## LiCu2TaSe4 in P-42m
DFT (LDA) results
electron effective mass: 0.92 m_e

## BPSe$_{4}$(100) surface in #82, thickness t = 11.2 Å
hybrid DFT (HSE06) results
surface energy: 0.26 J/m2

## CdHg$_{5}$STe$_{5}$ in #8
hybrid DFT (HSE06) results
calculated gap between filled and empty levels: 0.000 eV

## Hf$_{5}$Se$_{9}$Te in #156, Cl substitutional on Se (site 1 of 9), 1 of 27 replaced
DFT (r2SCAN) results
remark: doubtful: it includes the strain energy of another functional's geometry
substitution energy: -0.24 eV

## Ba$_{5}$P$_{4}$ (barium phosphide) in #64, (001) slab, thickness t = 4.2 Å
DFT (r2SCAN) results
calculated band gap: 0.44 eV

## Cd$_{6}$S$_{5}$Se in #146, Ga substitutional on Cd (site 1 of 4), 1 of 12 replaced
DFT (r2SCAN) results
calculated widest gap near the Fermi level: 1.288 eV
calculated gap between filled and empty levels: 0.000 eV

## Co$_{2}$ZrSi$_{2}$ (cobalt zirconium silicide) in #139, Ga substitutional on Zr, 1 of 5 replaced
TM results
remark: doubtful: it includes the strain energy of another functional's geometry
substitution energy: 4.33 eV

## Co4Ag4Cu3Ru in Cm
DFT (PBEsol) results
volume: 13.2 Å³/atom